Calculated properties

HSE06 gives cubic PdAuSn [F-43m, No. 216] a wavenumber of the lowest-lying optical phonon at the Brillouin zone centre (negative if imaginary) of 102.9 1/cm. r²SCAN predicts that orthorhombic Nb2Pd [Fmmm, No. 69] has a wavenumber of the lowest-lying optical phonon at the Brillouin zone centre (negative if imaginary) of 84.35 1/cm.